* NiCuSn4 (P4/mmm, no. 123): DFT (LDA) softest optical mode frequency at q = 0 (negative if unstable) 61.79 cm^-1
* MgMo2Si2 (P4/mbm, no. 127): DFT-PBEsol softest optical mode frequency at q = 0 (negative if unstable) 149.8 cm^-1
* Sc3Sb2Te (P-3m1, no. 164): DFT-HSE06 softest optical mode frequency at q = 0 (negative if unstable) 91.89 cm^-1
* Sn3Ge2C (I-4m2, no. 119), -2% uniaxial deformation along [001]: DFT-r2SCAN softest optical mode frequency at q = 0 (negative if unstable) 51.23 cm^-1
* Ag10InSn (C2/m, no. 12), (001)-plane biaxial strain: -3%: DFT-r2SCAN softest optical mode frequency at q = 0 (negative if unstable) 57.50 cm^-1
* Ag3TaS2Te2 (C2, no. 5): DFT-HSE06 softest optical mode frequency at q = 0 (negative if unstable) 26.77 cm^-1
* Ga3AlPAs3 (Amm2, no. 38): DFT-HSE06 softest optical mode frequency at q = 0 (negative if unstable) 65.60 cm^-1
* tetragonal scheelite BiVO4, (001)-plane biaxial strain: -2%: DFT-PBEsol softest optical mode frequency at q = 0 (negative if unstable) 78.32 cm^-1, mean high-frequency relative permittivity 7.182, n∞ (orientational average) 2.680, optical birefringence (extraordinary minus ordinary) -0.233; vs experiment: unstrained BiVO4 (phase not stated): refractive index = 2.45 (single crystal, at 670 nm, mean refractive index)
* KSnFI2 (P2_1/m, no. 11): r2SCAN+D3(BJ) softest optical mode frequency at q = 0 (negative if unstable) 36.00 cm^-1
* Ga2AlBSb4 (P-42m, no. 111): DFT-HSE06 softest optical mode frequency at q = 0 (negative if unstable) 63.03 cm^-1
* MgHg4STe4 (Imm2), -2% uniaxial strain along [001]: DFT-PBEsol softest optical mode frequency at q = 0 (negative if unstable) 13.63 cm^-1
* Ga4As2BiP (I-4, no. 82), (110)-plane biaxial strain: +1.6%: GFN1-xTB (tight binding) softest optical mode frequency at q = 0 (negative if unstable) 49.26 cm^-1
* T′-phase La2CuO4, (110)-plane biaxial strain: +2%: PET-MAD-S 1.6 (machine-learned potential) softest optical mode frequency at q = 0 (negative if unstable) 107.5 cm^-1
* Zn2In3GaO8 (R-3m, no. 166): DFT-r2SCAN softest optical mode frequency at q = 0 (negative if unstable) 81.56 cm^-1, average lattice thermal conductivity at room temperature 14.14 W/mK, 300 K lattice thermal conductivity (LTC) transverse to the c axis 13.85 W/mK, c-axis phonon thermal conductivity κph at room temperature 14.71 W/mK, average lattice thermal conductivity of the isotopically pure crystal at room temperature 14.25 W/mK
* Ga2AsSb (P3m1): GAM softest optical mode frequency at q = 0 (negative if unstable) 44.47 cm^-1
* LiIrSe2 (R-3m, no. 166), at the lattice parameters of LiIrS2: DFT-HSE06 softest optical mode frequency at q = 0 (negative if unstable) 201.8 cm^-1
* ZrGeO4 (Cmmm), at 4 GPa: DFT-PBEsol softest optical mode frequency at q = 0 (negative if unstable) 106.4 cm^-1
* β-cristobalite SiO2 (I-42d, no. 122), shear strain of +4.5% between the [110] and [001] directions: Tersoff (force field) softest optical mode frequency at q = 0 (negative if unstable) 139.0 cm^-1
* Ca2AlF8 (C2/m, no. 12), shear strain of +3% between the [100] and [010] directions: SevenNet-0 (machine-learned potential) softest optical mode frequency at q = 0 (negative if unstable) 74.11 cm^-1
* Sc3Sb2Se (Immm, no. 71): DFT-r2SCAN softest optical mode frequency at q = 0 (negative if unstable) 71.44 cm^-1
* Cs2ScInI4Br2 (P-1, no. 2): DFT-PBEsol softest optical mode frequency at q = 0 (negative if unstable) 17.02 cm^-1, mean high-frequency relative permittivity 4.695, n∞ (orientational average) 2.167
* ScZrSi2Bi2 (P4mm, no. 99): DFT-r2SCAN softest optical mode frequency at q = 0 (negative if unstable) 75.12 cm^-1
* La2O2ClBr (P4mm, no. 99): DFT-PBEsol softest optical mode frequency at q = 0 (negative if unstable) 95.34 cm^-1, mean high-frequency relative permittivity 4.666, n∞ (orientational average) 2.160, optical birefringence (extraordinary minus ordinary) -0.053
* In3GaAl2P6 (P-4m2): DFT-PBEsol softest optical mode frequency at q = 0 (negative if unstable) 53.41 cm^-1, mean high-frequency relative permittivity 10.01, average lattice thermal conductivity at room temperature 31.76 W/mK, 300 K lattice thermal conductivity (LTC) transverse to the c axis 36.30 W/mK, c-axis phonon thermal conductivity κph at room temperature 22.69 W/mK, average lattice thermal conductivity of the isotopically pure crystal at room temperature 32.00 W/mK